Formula, Case, Functional, Remark, Number of delocalized host-band carriers per dopant atom
"β-Ga2O3:As (C2/m, [As] = 6.3×10²⁰ cm⁻³, on 1.67% of Ga sites)", "neutral dopant in a periodic supercell, site coordinated by 6 O, undoped r2SCAN lattice parameters, C_s site symmetry, without SOC", LAK on r2SCAN geometries, "not checked against measurements; another form is close in energy, and other methods may prefer it; one dopant per cell can't show mixed charge states", 0.00